Simulation summary

Hf2MgO5 (#63); DFT-r2SCAN; shear modulus 69 GPa; E 181 GPa
Mn4Ti5 (#139); DFT-PBEsol; shear modulus 48 GPa; E 131 GPa